Calculated properties

crystal; symmetry; system; theory; remark; Bethe–Salpeter O 1s photoabsorption cross section at the lowest-energy peak [Mb]
Bi2Ge3O9; P63/m, No. 176; -; the Bethe-Salpeter equation for an X-ray absorption spectrum (on r2SCAN's bands); at one of O's 2 sites; 2.27
Sr3ScRhO6; R-3c, No. 167; -; the Bethe-Salpeter equation for an X-ray absorption spectrum (on r2SCAN's bands); -; 1.75
LiGaW2O8; P2/c, No. 13; element: O, site: O3; the Bethe-Salpeter equation for an X-ray absorption spectrum (on r2SCAN's bands); -; 1.24
NaMgBO3; C2/c; -; the Bethe-Salpeter equation for an X-ray absorption spectrum (on r2SCAN's bands); -; 1.75
LuBiO3; R3c; -; the Bethe-Salpeter equation for an X-ray absorption spectrum (on r2SCAN's bands); -; 2.43
calcium tellurite (CaTeO3); P21, No. 4; -; the Bethe-Salpeter equation for an X-ray absorption spectrum (on r2SCAN's bands); at one of O's 9 sites; 2.38
tetragonal lead titanate; -; -; the Bethe-Salpeter equation for an X-ray absorption spectrum (on r2SCAN's bands); at one of O's 2 sites; 1.48
thortveitite (Sc2Si2O7); C2/m; -; the Bethe-Salpeter equation for an X-ray absorption spectrum (on r2SCAN's bands); at one of O's 3 sites; 1.10
yttrium oxyorthogermanate (Y2GeO5); C2/c, No. 15; -; the Bethe-Salpeter equation for an X-ray absorption spectrum (on r2SCAN's bands); at one of O's 5 sites; 2.05
n = 3 Ruddlesden–Popper Sr4Ti3O10; -; -; the Bethe-Salpeter equation for an X-ray absorption spectrum (on r2SCAN's bands); -; 1.71
RaSrTi2O6; I4mm, No. 107; -; the Bethe-Salpeter equation for an X-ray absorption spectrum (on r2SCAN's bands); at one of O's 2 sites; 1.75
CdMoO2(PO4); P21/c, No. 14; element: O, site: O3; the Bethe-Salpeter equation for an X-ray absorption spectrum (on r2SCAN's bands); at one of O's 6 sites; 4.18